DFT results

formula; symmetry; system; method; γ_surf [J m⁻²]
Sn3GeTe4; R3m; (11-20) surface, ending in half a plane of Sn2Te2 over SnGeTe2; r2SCAN+rVV10; 0.39
Sr2SnSbAs; P21/m; (10-1) surface, ending in As over Sr; r2SCAN+rVV10; 0.45
orthorhombic Mo4O11(1 0 0); Pnma; top layer a half layer of O, then MoO; r²SCAN; 0.56
Zr3GaC; Cmcm; (011) surface, ending in Zr over Zr and Zr; r²SCAN; 1.85
Al3CuY8(10-10); P63mc; top layer a half layer of Y, then Y; r²SCAN; 1.24
Sn7Ti3O20(0 1 0); Cmmm; top layer 5 O, then Ti3Sn7O10; r²SCAN; 1.10
SnFeAg2Se4(1 0 0); Pmn21; top layer a half layer of Ag2Se2, then FeSnSe2; r2SCAN+rVV10; 0.43
InNi2Y2(2 0 1); P4/mbm; top layer Ni, then Y; r²SCAN; 1.19